Calculated properties

Calculations on a surface Ir atom (bonded to 9 Ir, and to F of the adsorbate; 1.2 Å below the adsorbate-free surface's top heavy atom; one of 2 alike) beside intact adsorbed TiF4 on Ir(111)-(2×2) with 0.25 ML of O in fcc sites (adsorbed at an areal density of 0.98/nm²) with r²SCAN+rVV10 (remark: partly dissociated, with a bond stretched by over 18%; a bond of the surface opens) yield a minimum Ir–Ir bond length of 2.66 Å, a longest Ir-Ir bond distance of 2.75 Å and an interatomic distance of the Ir-F bond (substrate to adsorbate) of 2.06 Å.